Formula, Symmetry, Case, Theory, Remark, Result
baddeleyite-type HfO₂, -, "substitutional Au on the Hf site (AuHf), net spin 1 μB at charge 0 and 0 μB at charge -1", HISS, one charge is never the lowest (negative U); such values missed their lab check, "spectral width of the emission at T = 0 K (e⁻ capture, initial q = 0) 0.57 eV"
diamond cubic Si, Fd3̄m, "interstitial Os atom (Osᵢ), net spin 1 μB at charge +1 and 2 μB at charge 0", hybrid DFT (HSE06), such values missed their lab check, "spectral width of the emission at T = 0 K (e⁻ capture, initial q = +1) 0.05 eV; full width at half maximum of the emission band at 0 K for hole capture at charge 0 0.05 eV"
α-quartz O₂Si, P3₂21, "interstitial K atom (Kᵢ), net spin 1 μB at charge 0 and 0 μB at charge -1, in a metastable form at charge -1", hybrid DFT (HSE06), one charge is never the lowest (negative U); such values missed their lab check, full width at half maximum of the emission band at 0 K for hole capture at charge -1 0.75 eV
monoclinic Ga₂O₃, -, "substitutional Mn on the Ga site (MnGa), on the Ga site with 6 O neighbours at a mean 2.00 Å, net spin 4 μB at charge 0 and 5 μB at charge -1", hybrid DFT (HSE06), the host also self-traps holes; such values missed their lab check, full width at half maximum of the emission band at 0 K for hole capture at charge -1 0.58 eV
wurtzite GaN, P6₃mc, "vacancy–Sc defect pair (VN–ScGa), net spin 0 μB at charge +1 and 1 μB at charge 0", hybrid DFT (HSE06), such values missed their lab check, full width at half maximum of the emission band at 0 K for hole capture at charge 0 0.39 eV
cubic AsGa, -, "substitutional Ru on the Ga site (RuGa), net spin 0 μB at charge +1 and 1 μB at charge 0", hybrid DFT (HSE06), such values missed their lab check, "spectral width of the emission at T = 0 K (e⁻ capture, initial q = +1) 0.12 eV; full width at half maximum of the emission band at 0 K for hole capture at charge 0 0.12 eV"
4H-CSi, P6₃mc, "substitutional Mn on the Si site (MnSi), on the hexagonal site of Si, net spin 4 μB at charge -1 and 5 μB at charge -2", DD-r2SCAN, such values missed their lab check, "spectral width of the emission at T = 0 K (e⁻ capture, initial q = -1) 0.41 eV; full width at half maximum of the emission band at 0 K for hole capture at charge -2 0.37 eV"
beta-N₄Si₃, P6₃/m, "N vacancy (VN), on the N site with 3 Si neighbours at a mean 1.74 Å, net spin 1 μB at charge -2 and 0 μB at charge -3", DFT (r2SCAN), a lower electronic state was found; such values missed their lab check, full width at half maximum of the emission band at 0 K for hole capture at charge -3 0.62 eV
diamond-cubic Ge, Fd-3m, "Ir on Ge's site, net spin 1 μB at charge 0 and 0 μB at charge -1", hybrid DFT (HSE06), the spin is unsure; such values missed their lab check, "spectral width of the emission at T = 0 K (e⁻ capture, initial q = 0) 0.09 eV; full width at half maximum of the emission band at 0 K for hole capture at charge -1 0.10 eV"
zinc-blende Si₀.₅Ge₀.₅, F4̄3m, "silicon divacancy (VSi–VSi), an ordered alloy, net spin 1 μB at charge +1 and 0 μB at charge 0", HISS, the same atoms are lower as another defect; it has rearranged away from the named sites; the spin is unsure; may be a broken-symmetry spin state; such values missed their lab check, "spectral width of the emission at T = 0 K (e⁻ capture, initial q = +1) 0.11 eV"
GaInO₄Zn, P2/m, "O self-interstitial (Oᵢ), with its cations ordered, net spin 1 μB at charge -1 and 0 μB at charge -2", hybrid DFT (HSE06), one charge is never the lowest (negative U); such values missed their lab check, full width at half maximum of the emission band at 0 K for hole capture at charge -2 0.39 eV
wurtzite AlN, P6₃mc, "vacancy–Y defect pair (VAl–YAl), net spin 3 μB at charge 0 and 2 μB at charge -1", HISS, the spin is unsure; such values missed their lab check, "spectral width of the emission at T = 0 K (e⁻ capture, initial q = 0) 0.49 eV; full width at half maximum of the emission band at 0 K for hole capture at charge -1 0.53 eV"